Relaxed structures from a DFT study of the aqueous cleavage of the Cd-Te bond of Cd(OH)(H2O)2-TeH (a cluster model of CdTe) by acid hydrolysis with H3O⁺; 3 further explicit waters, hydrolysis

They can include metastable forms and fragments. Learned potentials proposed many of the starting structures.

The reactants' complex (1 Cd, 15 H, 7 O and 1 Te atoms, charge +1, singlet), relaxed in B3LYP-D4 in a continuum of water:
24
pbc="F F F"
O -0.269 0.627 -1.681
Cd -1.749 0.701 0.094
O -2.695 -1.213 -0.732
O 0.971 1.839 2.043
Te -2.52 3.07 1.171
O -0.452 -2.139 -1.89
O 2.067 0.813 -0.28
O 1.406 -1.834 0.069
O -0.453 -0.512 1.619
H 0.628 0.754 -1.282
H -3.046 -1.785 -0.031
H -1.954 -1.718 -1.159
H -0.28 -0.306 -1.991
H 1.452 2.213 2.797
H -2.182 3.882 -0.245
H 2.084 -2.43 0.421
H -0.312 -2.819 -2.566
H 0.28 -2.227 -1.232
H 2.874 1.254 -0.585
H 1.798 1.267 0.553
H 0.211 2.435 1.889
H 1.851 -0.969 -0.095
H 0.169 -1.106 1.134
H 0.12 0.201 1.981

The products' complex (1 Cd, 15 H, 7 O and 1 Te atoms, charge +1, singlet), relaxed in B3LYP-D4 in a continuum of water:
24
pbc="F F F"
O -0.893 0.114 -1.03
Cd -0.442 0.048 1.25
O -2.637 -0.513 1.547
O -0.211 -0.192 3.546
Te 1.469 2.537 -1.981
O 0.459 -2.234 -1.589
O 0.267 2.2 1.294
O 2.177 -0.827 -3.366
O 1.068 -1.608 0.947
H -1.793 0.413 -1.243
H -2.982 -0.292 2.428
H -3.238 -0.082 0.917
H -0.281 0.795 -1.42
H 0.656 -0.558 3.79
H 0.264 3.416 -2.732
H 1.94 0.088 -3.113
H 0.008 -3.062 -1.82
H -0.236 -1.54 -1.565
H -0.446 2.828 1.502
H 0.577 2.443 0.381
H -0.272 0.653 4.022
H 1.612 -1.383 -2.789
H 0.953 -1.959 0.022
H 1.983 -1.286 1.001

The products' complex (1 Cd, 15 H, 7 O and 1 Te atoms, charge +1, singlet), relaxed in B3LYP-D4 in a continuum of water:
24
pbc="F F F"
O 1.402 -0.738 -2.039
Cd 0.382 0.531 -0.37
O 2.044 2.191 -0.369
O 1.689 -0.657 1.161
Te 1.457 -3.85 -0.345
O -1.353 -1.033 -0.283
O -0.774 1.755 1.235
O -0.75 1.749 -2.033
O -2.575 -0.153 2.03
H 1.443 -1.666 -1.691
H 2.929 1.823 -0.215
H 2.106 2.645 -1.226
H -2.431 -0.621 2.869
H 1.663 -1.603 0.866
H -0.208 -3.933 -0.219
H 1.296 -0.657 2.049
H -1.855 -0.877 0.552
H -0.957 -1.918 -0.199
H -0.202 2.06 1.957
H 0.854 -0.793 -2.839
H -0.988 2.64 -1.728
H -0.209 1.891 -2.827
H -3.522 0.058 2.013
H -1.44 1.155 1.651
